Computed values

[a calculation of effective masses (r²SCAN on HSE06's structure, without spin-orbit coupling)] Li5AgAs2 (R-3m, rhombohedral): average effective mass of holes = 0.62 m_0, electron density-of-states effective mass = 1.25 m_0, smallest principal value of the conduction-band effective mass tensor = 0.37 m_0, electron effective mass in the heaviest direction = 0.38 m_0, CB to CB+1 separation ΔE at the CBM k-point = 2.53 eV, DOS effective mass m_d* for holes = 1.78 m_0